| compound | space group | system | method | remark | result |
|---|---|---|---|---|---|
| YZr3 | No. 221 | - | r²SCAN | - | mean magnitude of the group velocity on the Fermi surface 3.475 10⁵ m/s |
| Li3Ag | I4/mmm | - | GGA-PBEsol | doubtful | mean magnitude of the group velocity on the Fermi surface 7.651 10⁵ m/s |
| hcp Re | P63/mmc | +1% biaxial strain in the (11-20) plane | GGA-PBE | doubtful | mean magnitude of the group velocity on the Fermi surface 4.987 10⁵ m/s |
| β-PdCu | - | - | GGA-PBE | - | mean magnitude of the group velocity on the Fermi surface 3.622 10⁵ m/s |
| Ba2C | No. 166 | using the Ba2N cell parameters | r2SCAN+D3(BJ) | - | mean magnitude of the group velocity on the Fermi surface 1.743 10⁵ m/s |
| CoNiGeSi | Pmm2 | -1% biaxial strain in the (100) plane | GGA-PBEsol | - | mean magnitude of the group velocity on the Fermi surface 3.143 10⁵ m/s; strain energy per atom 1.533 meV per atom; average in-plane stress (tensile positive) -1.778 GPa |
| IrCu2 | No. 164 | - | r²SCAN | doubtful | mean magnitude of the group velocity on the Fermi surface 4.194 10⁵ m/s |
| tantalum nitride (TaN) | No. 194 | using the ZrN cell parameters | GGA-PBEsol | doubtful | mean magnitude of the group velocity on the Fermi surface 5.165 10⁵ m/s |
| fcc indium | - | - | RPBE | doubtful | mean magnitude of the group velocity on the Fermi surface 13.39 10⁵ m/s |
| gold (Au) | No. 229 | - | AM05 | - | mean magnitude of the group velocity on the Fermi surface 14.25 10⁵ m/s; stiffness matrix element C11 155.2 GPa; stiffness matrix element C12 156.9 GPa; stiffness matrix element C44 75.73 GPa |
| AuAg2 | No. 225 | - | GGA-PBE | - | mean magnitude of the group velocity on the Fermi surface 11.13 10⁵ m/s; stiffness matrix element C11 64.53 GPa; stiffness matrix element C12 71.58 GPa; stiffness matrix element C44 -4.57 GPa |
| NiAl2 | No. 164 | uniaxial strain ∥ [0001]: -1.6% | r²SCAN | doubtful | mean magnitude of the group velocity on the Fermi surface 6.221 10⁵ m/s |
| AlNb | No. 123 | using the AlMn cell parameters | GGA-PBE | doubtful | mean magnitude of the group velocity on the Fermi surface 6.702 10⁵ m/s |
| silver (Ag) | - | - | LDA+SOC | - | mean magnitude of the group velocity on the Fermi surface 13.84 10⁵ m/s |
| AgSbTeSe | No. 160 | - | DFT-LDA | - | mean magnitude of the group velocity on the Fermi surface 5.283 10⁵ m/s |
| Mn2SeTe | No. 187 | - | GGA-PBEsol | - | mean magnitude of the group velocity on the Fermi surface 3.348 10⁵ m/s; maximum site-projected spin moment 3.768 Bohr magnetons |